Formula	System	Method	Remark	Defect segregation energy with respect to bulk TiSi2 (negative = bound) [eV]
diffusion of the interstitial C along the (113) twin boundary in C54 TiSi2	with a the shortest axis and c the longest	RPBE	not checked against measurements	-1.78